1. Mo0.25Sn0.75O2 (space group P42/mnm), random alloy: r²SCAN+U mean nearest-neighbor Mo–O bond distance 2.04 Å, mean nearest-neighbor Sn–O bond distance 2.06 Å
2. Y₀.₆₅La₀.₃₅NbO₄ (space group #15), statistically disordered mixed crystal: r2SCAN meta-GGA mean nearest-neighbor La–O bond distance 2.48 Å, mean nearest-neighbor Y–O bond distance 2.38 Å
3. Ru0.25Co0.75 (space group P63/mmc), random alloy: r2SCAN meta-GGA average Ru–Ru nearest-neighbor distance 2.57 Å, mean nearest-neighbor Ru–Co bond distance 2.56 Å, average Co–Co nearest-neighbor distance 2.52 Å
4. Lu0.875Sc0.125VO4 (space group I41/amd), random alloy: r2SCAN meta-GGA mean nearest-neighbor Lu–O bond distance 2.32 Å, mean nearest-neighbor Sc–O bond distance 2.27 Å
5. Hf₂Ge₀.₂₅Ni₀.₇₅ (space group #140), statistically disordered mixed crystal: r2SCAN meta-GGA mean nearest-neighbor Hf–Ge bond distance 2.79 Å, mean nearest-neighbor Hf–Ni bond distance 2.74 Å, average Ge–Ge nearest-neighbor distance 2.85 Å, mean nearest-neighbor Ge–Ni bond distance 2.64 Å, average Ni–Ni nearest-neighbor distance 2.57 Å
6. Cu₂Hg₀.₅Co₀.₅SnS₄ (space group #121), statistically disordered mixed crystal: r2SCAN meta-GGA mean nearest-neighbor Hg–S bond distance 2.55 Å, mean nearest-neighbor Co–S bond distance 2.30 Å
7. Y₃In₃WO₁₂ (space group #148), statistically disordered mixed crystal: r2SCAN meta-GGA mean nearest-neighbor Y–O bond distance 2.29 Å, mean nearest-neighbor In–O bond distance 2.22 Å
8. Cr₀.₈₈₁Mo₀.₁₁₉Si₂ (space group #180), statistically disordered mixed crystal: r2SCAN meta-GGA mean nearest-neighbor Mo–Si bond distance 2.55 Å, mean nearest-neighbor Cr–Si bond distance 2.50 Å
9. PtSe₀.₅₂Te₁.₄₈ (space group #164), statistically disordered mixed crystal: r²SCAN+rVV10 mean nearest-neighbor Pt–Te bond distance 2.68 Å, mean nearest-neighbor Pt–Se bond distance 2.58 Å
10. NiTa1.5Sb0.5O6 (space group P42/mnm), random alloy: r²SCAN+U mean nearest-neighbor Ta–O bond distance 1.99 Å, mean nearest-neighbor Sb–O bond distance 1.98 Å
11. Zn₀.₃₇₁Hg₀.₆₂₉Se (space group #216), statistically disordered mixed crystal: r²SCAN+rVV10 mean nearest-neighbor Hg–Se bond distance 2.65 Å, mean nearest-neighbor Zn–Se bond distance 2.46 Å
12. Mg0.625Mn0.375Te (space group P63mc), random alloy: r²SCAN+rVV10 mean nearest-neighbor Mg–Te bond distance 2.79 Å, mean nearest-neighbor Mn–Te bond distance 2.73 Å
13. Ir₀.₅Pb₀.₅O₂ (space group #136), statistically disordered mixed crystal: r2SCAN meta-GGA mean nearest-neighbor Pb–O bond distance 2.18 Å, mean nearest-neighbor Ir–O bond distance 2.00 Å
14. Ca₀.₇₅Sr₀.₂₅V₃O₇ (space group #62), statistically disordered mixed crystal: r²SCAN+U mean nearest-neighbor Sr–O bond distance 2.52 Å, mean nearest-neighbor Ca–O bond distance 2.42 Å
15. Ta1.25Nb0.75O5 (space group C2/c), random alloy: r2SCAN meta-GGA mean nearest-neighbor Ta–O bond distance 2.00 Å, mean nearest-neighbor Nb–O bond distance 2.01 Å
16. Cu₂MgSiSe₃.₅₈₃S₀.₄₁₇ (space group #31), statistically disordered mixed crystal: r2SCAN meta-GGA mean nearest-neighbor Cu–Se bond distance 2.42 Å, mean nearest-neighbor Cu–S bond distance 2.29 Å, mean nearest-neighbor Mg–Se bond distance 2.59 Å, mean nearest-neighbor Mg–S bond distance 2.49 Å, mean nearest-neighbor Si–Se bond distance 2.30 Å, mean nearest-neighbor Si–S bond distance 2.16 Å
17. CaTi₀.₇₅Mn₀.₂₅O₃ (space group #62), statistically disordered mixed crystal: r²SCAN+U mean nearest-neighbor Mn–O bond distance 1.91 Å, mean nearest-neighbor Ti–O bond distance 1.95 Å
18. CaVRhO4 (space group P21/c), random alloy: r²SCAN+U mean nearest-neighbor V–O bond distance 2.04 Å, mean nearest-neighbor Rh–O bond distance 2.06 Å
19. LaGa₀.₂₅Cu₀.₇₅O₃ (space group #167), statistically disordered mixed crystal: r2SCAN meta-GGA mean nearest-neighbor Cu–O bond distance 1.96 Å, mean nearest-neighbor Ga–O bond distance 1.96 Å
20. Pt₀.₇₄₆Cu₀.₂₅₄ (space group #225), statistically disordered mixed crystal: r2SCAN meta-GGA average Cu–Cu nearest-neighbor distance 2.70 Å, mean nearest-neighbor Cu–Pt bond distance 2.71 Å, average Pt–Pt nearest-neighbor distance 2.75 Å
21. Ag2Zn0.75Fe0.25SiS4 (space group Pc), random alloy: r2SCAN meta-GGA mean nearest-neighbor Zn–S bond distance 2.34 Å, mean nearest-neighbor Fe–S bond distance 2.33 Å
22. ZrS₁.₁₂₅Se₁.₈₇₅ (space group #11), statistically disordered mixed crystal: r²SCAN+rVV10 mean nearest-neighbor Zr–Se bond distance 2.78 Å, mean nearest-neighbor Zr–S bond distance 2.71 Å, average Se–Se nearest-neighbor distance 2.34 Å, mean nearest-neighbor Se–S bond distance 2.22 Å, average S–S nearest-neighbor distance 2.07 Å
23. ScNb0.25Ta0.75O4 (space group P2/c), random alloy: r2SCAN meta-GGA mean nearest-neighbor Nb–O bond distance 2.01 Å, mean nearest-neighbor Ta–O bond distance 2.00 Å
24. Cr₀.₆₁₉Mo₀.₃₈₁Si₂ (space group #180), statistically disordered mixed crystal: r2SCAN meta-GGA mean nearest-neighbor Mo–Si bond distance 2.58 Å, mean nearest-neighbor Cr–Si bond distance 2.53 Å
25. ZrS₁.₅Se₁.₅ (space group #11), statistically disordered mixed crystal: r²SCAN+rVV10 mean nearest-neighbor Zr–Se bond distance 2.77 Å, mean nearest-neighbor Zr–S bond distance 2.70 Å, average Se–Se nearest-neighbor distance 2.34 Å, mean nearest-neighbor Se–S bond distance 2.22 Å, average S–S nearest-neighbor distance 2.07 Å
26. La0.5Bi0.5VO4 (space group I41/amd), random alloy: r2SCAN meta-GGA mean nearest-neighbor La–O bond distance 2.50 Å, mean nearest-neighbor Bi–O bond distance 2.46 Å
27. Cu₀.₂₅Mg₀.₇₅O (space group #225), statistically disordered mixed crystal: r2SCAN meta-GGA mean nearest-neighbor Mg–O bond distance 2.10 Å, mean nearest-neighbor Cu–O bond distance 2.12 Å
28. SnS0.25Se0.75 (space group Pnma), random alloy: r²SCAN+rVV10 mean nearest-neighbor Sn–S bond distance 2.65 Å, mean nearest-neighbor Sn–Se bond distance 2.76 Å
29. SrY₁.₂₅In₀.₇₅O₄ (space group #62), statistically disordered mixed crystal: r2SCAN meta-GGA mean nearest-neighbor In–O bond distance 2.23 Å, mean nearest-neighbor Y–O bond distance 2.28 Å
30. Sc₀.₂₅Al₀.₇₅F₃ (space group #167), statistically disordered mixed crystal: r2SCAN meta-GGA mean nearest-neighbor Al–F bond distance 1.81 Å, mean nearest-neighbor Sc–F bond distance 1.99 Å
31. Ni2Si0.125Ge0.875O4 (space group Fd-3m), random alloy: r²SCAN+U mean nearest-neighbor Si–O bond distance 1.66 Å, mean nearest-neighbor Ge–O bond distance 1.78 Å
32. LaY₀.₆₂₅Ti₀.₃₇₅O₃ (space group #62), statistically disordered mixed crystal: r²SCAN+U mean nearest-neighbor Ti–O bond distance 2.10 Å, mean nearest-neighbor Y–O bond distance 2.24 Å